crystal, symmetry, functional, remark, E_form [eV/atom]
CoAuCu3In, "P3m1, No. 156", PBEsol, -, 0.13
Sc3Sn, "Pm-3m, No. 221", SCAN, -, -0.47
Cd4SnSTe4, "R-3m, No. 166", r2SCAN-L, doubtful: it includes the strain energy of another functional's geometry, -0.40
Sc6Zn6SnSi2, "C2/m, No. 12", vdW-DF-cx, doubtful: it includes the strain energy of another functional's geometry, -0.45
Sr2BiI, R-3m, r2SCAN, -, -1.54
Sc3Ti3Rh4In6, "Amm2, No. 38", MACE-MPA-0 (machine-learned potential), -, -0.57
CoAu3In2, Cm, HSE06, doubtful: it includes the strain energy of another functional's geometry, -0.04
NaLiRu2S6, "C2, No. 5", revTPSS, doubtful: it includes the strain energy of another functional's geometry, -0.49